DFT-r2SCAN run on LaTiOsO6 (P312) finished: electron density of states mass = 14 m_e, effective density of conduction states at 300 K = 1.4e+21 per cm³, distance to the next conduction band of its spin = 0.09 eV, hole mass = 15 m_e, hole density of states mass = 14 m_e, effective density of valence states at 300 K = 1.4e+21 per cm³
DFT-r2SCAN run on alpha-KNO3 (Pnma) finished: electron density of states mass = 2.2 m_e, effective density of conduction states at 300 K = 8.1e+19 per cm³, distance to the next conduction band = 0.12 eV, hole mass = 6.7 m_e, hole density of states mass = 11 m_e, effective density of valence states at 300 K = 9e+20 per cm³
r²SCAN+rVV10 run on CsInCl2 (C2/m) finished: electron density of states mass = 2.1 m_e, effective density of conduction states at 300 K = 7.4e+19 per cm³, distance to the next conduction band = 0.34 eV, hole mass = 1.4 m_e, hole density of states mass = 2.3 m_e, effective density of valence states at 300 K = 9e+19 per cm³
DFT-r2SCAN run on CsNaSi2O5 (Pna21) finished: electron density of states mass = 0.46 m_e, effective density of conduction states at 300 K = 7.7e+18 per cm³, distance to the next conduction band = 0.47 eV, hole mass = 48 m_e, hole density of states mass = 23 m_e, effective density of valence states at 300 K = 2.9e+21 per cm³